First-principles data

According to HSE06 on r2SCAN geometries, a Ga atom (bonded to 5 O; 2.34 Å from the defect) at interstitial H (charge +1; as a hydroxyl; nearest metals Ga at 2.3 Å, Ga at 2.4 Å, Ga at 2.5 Å, Ga at 2.6 Å and Ga at 3.4 Å) in a-GaZnO (Ga:Zn = 5:1) (remark: such values missed their lab check; a learned potential made the glass; includes a lasting rearrangement of the glass) has a ⁷¹Ga quadrupole coupling constant (C_Q) of -14.4 MHz.
At the DFT-r2SCAN level, a Ga atom (bonded to 4 O; 3.14 Å from the defect) at an O vacancy holding one H (charge +1; as H on metal; the missing O was bonded to 2 In and 1 Ga; nearest metals Ga at 1.9 Å, In at 2.7 Å, Ga at 3.0 Å, Ga at 3.2 Å and In at 3.2 Å) in a-InGaO (In:Ga = 1:2) (remark: such values missed their lab check; a learned potential made the glass; the sign means little, as η is near 1) shows a ⁷¹Ga quadrupole coupling constant (C_Q) of -13.3 MHz and an EFG asymmetry parameter η of 0.94.